According to sX-LDA, Sn3Ge5Se8 in P1 (remark: doubtful: it includes the strain energy of another functional's geometry) has an E$_{rel}$ (reference: Cm ordering, 75% unlike pairs) of -1.998 meV/atom.